First-principles data

According to MS-PBEl, a neutral missing vanadium atom in N4 Ti2 V1 Zr1 [F222] (32-atom host supercell) has a DOS near EF (about ±0.4 eV) of 0.353 states/eV per atom, a spin polarization near the Fermi level of -3.51 %, a net spin magnetic moment per cell of 1.461 Bohr magnetons and a maximum local spin moment of 1.855 Bohr magnetons.
At the GGA-PBEsol level, the (100) facet of Co5 Fe2 Ti1 [I4/mmm] (t_film = 7.7 Å) (remark: doubtful) shows a net magnetic moment μ of 1.4 μB per atom.
According to GGA-PBEsol, the (100) facet of Ba1 Li2 Si1 Te4 [I-42m] (t_film = 15.0 Å) has a γ_surf of 0.3 J m-2.
At the BLYP level, the (010) facet of Cd1 Mg1 Te2 [Cm] (t_film = 4.6 Å) shows a theoretical minimum direct energy gap of 2.614 eV.
According to WC, a neutral Nb antisite on the Se site (site 2 of 3) in a sheet of Mo3 Nb2 S7 Se3 (30-atom host supercell) has a theoretical largest gap near EF of 0.355 eV and a theoretical HOMO-LUMO gap of 0.000 eV.
According to GGA-PBEsol, a neutral Mo vacancy (site 1 of 4) in TaMo15 [Pm-3m] (32-atom cell, Ta-rich) has a ΔEf of 3.4 eV.
According to OFR2, a Te atom occupying a Cu lattice site in As1 Cu3 S4 [P-43m] (sublattice concentration 1/12) has a DOS near EF (about ±0.4 eV) of 0.434 states/eV per atom.
At the r²SCAN level, H6 Mn1 Na1 Rb2 [P-3m1] shows a net magnetic moment μ of 0.2 μB per atom.
At the HSE level, Ca1 F6 He2 Zr1 [Fm-3m] shows a lattice parameter along the a axis of 8.562 Å, a ρ of 2.681 g/cm3, an average distance from each atom to its closest neighbor of 2.240 Å and a min. internuclear distance of 2.011 Å.
According to SCAN, a N atom occupying a C lattice site (next to 2 Hf and 4 Zr) in C7 Hf5 Zr2 [I4/mmm] (14.3% N doping) has a DOS near EF (about ±0.4 eV) of 0.133 states/eV per atom.
At the GGA-PBEsol level, Mo1 Ta5 [C2/m] (remark: without LO-TO splitting) shows a top zone-centre optical mode of 208 1/cm.
At the DFT-LDA level, a neutral Sn vacancy (site 3 of 3) in SnGe [P-6m2] (36-atom cell, Ge-rich) shows a ΔEf of 2.5 eV.
At the r²SCAN level, an Ag atom occupying a Mn lattice site (next to 6 Al and 6 Mn) in rhombohedral Mn5Al8 (sublattice concentration 1/10) shows a substitution energy E_sub of 0.7 eV.
At the r2SCAN+SOC level, a neutral Ta antisite on the Nb site in C5 Nb2 Ta8 [P-1] (30-atom host supercell) shows a DOS near EF (about ±0.4 eV) of 0.242 states/eV per atom.
At the AM05 level, a neutral missing Au atom (4-fold site) in Al1 Au2 Ca1 Ga1 [P4/nmm] (30-atom supercell, referenced to the pure elements) (remark: doubtful: it includes the strain energy of another functional's geometry) shows a ΔEf of 1.2 eV.
According to r2SCAN+D3(BJ)+SOC, a Cl atom occupying a S lattice site (6-fold site) in S8 Sc6 Zr1 [Fm-3m] (sublattice concentration 1/32) (remark: doubtful) has a substitution energy E_sub of 1.4 eV.